We ran transition-state theory on r²SCAN+rVV10 on a single Sb adatom on bare Si(100), with buckled dimers (p(2×2)) (remark: this method missed its lab check on barriers; the adatom is metastable, as it's lower once it enters or rearranges the surface; may depend on the cell and k-mesh) and found that its hop frequency per pathway in the easiest direction at 25 °C is 43000 s⁻¹, its hop frequency per pathway in the easiest direction at 100 °C is 1.5e+06 s⁻¹, its hop frequency per pathway in the easiest direction at 250 °C is 8.1e+07 s⁻¹ and its hop frequency per pathway in the easiest direction at 400 °C is 7.5e+08 s⁻¹.